When the (100) face of O4SnZr (I-4m2) (9.9 Å film) is calculated with r²SCAN, the specific surface energy is 1.23 J m⁻².

When the (100) face of PtRh2V (Ama2) (8.6 Å film) is calculated with HISS (remark: doubtful: it includes the strain energy of another functional's geometry), the specific surface energy is 2.34 J m⁻².